formula & symmetry & method & volume [Å³/atom] \\
\hline
KCuS & Cmcm & r2SCAN+rVV10 & 26.4 \\